Computed values

C2H4N2S2 in P21/c, at 4 GPa / LDA / calculated lowest direct bandgap 2.018 eV
Sr₂Te₃ in P1̄, no. 2, in the Sr₂Se₃ lattice / HISS / calculated lowest direct bandgap 1.117 eV / reciprocal of the direction-averaged inverse hole effective mass 0.212 m0
W₄TeS₇ in R3m, no. 160 / r²SCAN0 / calculated lowest direct bandgap 2.875 eV
Y₃ScIn₄O₁₂ in Pm, no. 6 / rev-vdW-DF2 / calculated lowest direct bandgap 2.848 eV
Cu2HgSiSeS2Te in Cm, +2% uniaxial strain along [001] / HSE / calculated lowest direct bandgap 1.292 eV / E(ε) − E(0) 1.718 meV per atom / uniaxial normal stress (compression negative) 1.239 GPa
C₄H₆Cl₁₀Si₄ in P1̄, no. 2 / rev-vdW-DF2 / calculated lowest direct bandgap 5.055 eV
Rb₂Na₃Br₅ in C2/m, no. 12 / HSE / calculated lowest direct bandgap 5.020 eV
CaZn₂O₃ in P3m1, no. 156 / GGA-PBEsol / calculated lowest direct bandgap 1.196 eV
RbTlZn2P2 in P-3m1 / WC / calculated lowest direct bandgap 1.032 eV
CsHg2TlTe4 in I222 / HSE / calculated lowest direct bandgap 1.902 eV / reciprocal of the direction-averaged inverse hole effective mass 0.725 m0
MgCN₂ in R3̄m, no. 166, uniaxially strained by -3% along [0001] / HSE / calculated lowest direct bandgap 5.712 eV / reciprocal of the direction-averaged inverse hole effective mass 1.100 m0 / E(ε) − E(0) 11.02 meV per atom / uniaxial normal stress (compression negative) -10.56 GPa
Ca₃PbSn₂O₉ in P3̄m1, no. 164 / M06-SX / calculated lowest direct bandgap 3.109 eV